Calculated properties

According to r2SCAN, Ag2PtF8 [C2/m] has a DOS effective mass md* of the conduction band of 5.9 mₑ, a Nc at 300 K of 3.6e+20 cm⁻³, an energy distance to the next-lowest conduction band with the same spin orientation of 0.02 eV, an effective hole mass of 5.9 mₑ, a density of states effective mass of holes of 7.5 mₑ and an effective density of states in the valence band at 300 K of 5.1e+20 cm⁻³.